HSE06 hybrid DFT predicts that monoclinic Y6ZnSe5(010) (C2/m, #12) (6.1 Å thick) has a work function of 2.75 eV.
DFT (PBEsol) gives orthorhombic LaPdGe2 (Cmcm, #63) (remark: without LO-TO splitting) a top optical phonon of 243 cm⁻¹.
LAK gives tetragonal RbSrSb(100) (P4/nmm, #129) (14.0 Å thick) an ionization potential of 3.37 eV.
r2SCAN meta-GGA predicts that rhombohedral PdSnSe2(11-20) (R-3m, #166) (5.9 Å thick) has a mean distance to the nearest neighbour of 2.599 Å, a distance between the film's outermost nuclei of 4.295 Å and a shortest distance between two atoms of 2.527 Å.
PET-OMat-S (machine-learned potential) gives Cd5SSeTe3 (Cm) a shear modulus (Hill average) of 14.34 GPa, a Young's modulus (Hill average) of 38.32 GPa, a Poisson's ratio (Hill average) of 0.336, a longitudinal speed of sound in a polycrystal of 3.291 km/s, a transverse speed of sound in a polycrystal of 1.637 km/s and an elastic Debye temperature of 170.9 K.
DFT (PBEsol) gives a neutral C_i center in tetragonal V3Pd2 (I4/mmm, #139) (periodic cell with 25 atoms) a density of states within about 0.4 eV of the Fermi level of 0.874 states/eV per atom.
SCAN+rVV10 gives monoclinic Ta5Ru (C2/m, #12) (remark: doubtful: it includes the strain energy of another functional's geometry) an energy of formation of -0.23 eV per atom.
DFT (PBEsol) gives a (110) slab of Nb3Au2 (roughly 10 Å in thickness, outermost Nb sites occupied by Ta) a density of states within about 0.2 eV of the Fermi level of 0.708 states/eV per atom.